{"compound": "corundum-type In2O3", "space_group": "R-3c", "system": "Mg dopant on an In site", "method": "r2SCAN with HSE06 band edges", "remark": "further charges may be stable", "zero phonon line (electron capture at charge 0) [eV]": 1.72, "relaxation energy (electron capture at charge 0) [eV]": 1.01, "mean phonon energy (electron capture at charge 0) [meV]": 43, "lower bound on the Huang Rhys factor (electron capture at charge 0)": 23.4, "classical barrier to nonradiative capture (electron capture at charge 0) [eV]": 0.12, "emission peak if radiative (electron capture at charge 0) [eV]": 0.70}
{"compound": "O8 P2 Sr1 Ti1 (101)", "space_group": "C2/m", "system": "outermost layer 2 O, subsurface 2 O and P, from the bulk band edges", "method": "DFT (r2SCAN)", "electron affinity [eV]": 4.87}
{"compound": "Ir2 Mg2 Pt1 Y3 Zn1 (010)", "space_group": "Amm2", "system": "outermost layer Y, subsurface Ir", "method": "DFT (r2SCAN)", "work function [eV]": 3.13}
{"compound": "Ca3(PO4)2", "space_group": "R-3m", "system": "interstitial H", "method": "hybrid DFT (HSE06)", "transition level above valence band (+1/-1) [eV]": 4.71, "transition level below conduction band (+1/-1) [eV]": 2.77}
{"compound": "antiperovskite Ca3BiN (210)", "system": "outermost layer a half-occupied layer of CaBi, subsurface Ca2N, from the bulk band edges", "method": "hybrid DFT (HSE06)", "ionization energy [eV]": 3.26}
{"compound": "Ni1 O8 S2 Sn1 (100)", "space_group": "C2/m", "system": "outermost layer a half-occupied layer of O, subsurface O", "method": "r2SCAN+U", "outer atoms move out from slab middle (O) [Å]": 0.05}
{"compound": "Sb8 Te3 (01-15)", "space_group": "R-3m", "system": "outermost layer Sb, subsurface Te", "method": "r2SCAN+rVV10", "outer atoms move out from slab middle (Sb) [Å]": -0.30}
{"compound": "Mn2 Na3 O6 Sb1 (10-1)", "space_group": "C2/m", "system": "outermost layer O, subsurface Na3Mn2SbO4", "method": "r2SCAN+U", "outer atoms move out from slab middle (O) [Å]": -0.12}
{"compound": "Co2MnSi0.25Sn0.75", "space_group": "Fm-3m", "system": "random-alloy phase", "method": "DFT (r2SCAN)", "mean sizes of spin moments in atomic spheres (Co) [μB]": 1.05, "mean sizes of spin moments in atomic spheres (Mn) [μB]": 3.29, "mean sizes of spin moments in atomic spheres (Sn) [μB]": 0.05, "mean sizes of spin moments in atomic spheres (Si) [μB]": 0.07}
{"compound": "Ca2 O10 Si2 Sn1 Ti1", "space_group": "P-1", "system": "F dopant on an O site, 2i site at (0.27, 0.39, 0.6)", "method": "r2SCAN with HSE06 band edges", "remark": "further charges may be stable", "zero phonon line (hole capture at charge 0) [eV]": 3.90, "relaxation energy (hole capture at charge 0) [eV]": 1.01, "mean phonon energy (hole capture at charge 0) [meV]": 83, "lower bound on the Huang Rhys factor (hole capture at charge 0)": 12.1, "classical barrier to nonradiative capture (hole capture at charge 0) [eV]": 2.08, "emission peak if radiative (hole capture at charge 0) [eV]": 2.90}
{"compound": "In1 La2 Ni2 (100)", "space_group": "P4/mbm", "system": "outermost layer La, subsurface Ni", "method": "DFT (r2SCAN)", "outer atoms move out from slab middle (La) [Å]": 0.03}
{"compound": "half-Heusler ScNiSb", "space_group": "F-43m", "system": "(100) surface, ending in half a plane of Ni over ScSb, from the bulk band edges", "method": "hybrid DFT (HSE06)", "ionization energy [eV]": 3.74}